compound & space group & method & remark & E_f [eV per atom] \\
\hline
ordered Cd0.25Mg0.75S0.5Te0.5 & R3m & GGA-PBEsol & - & -0.9 \\
Mn2FeCo4Ni5 & Pmm2 & GGA-PBEsol & - & 0.0 \\
TiSnPtS6 & P3m1 & HSE & doubtful: it includes the strain energy of another functional's geometry & -0.7 \\
In4CuAg2 & C2/m & LDA & doubtful: it includes the strain energy of another functional's geometry & 0.0 \\
Mg2PdGaO6 & R3 & GGA-PBEsol & - & -1.6 \\
HfCu2Rb2Te4 & C2/m & GGA-PBEsol & - & -0.7 \\
GaCuU & P63/mmc & r²SCAN & - & -0.2 \\
SnGeO3 & P21/m & rSCAN & doubtful: it includes the strain energy of another functional's geometry & -1.5 \\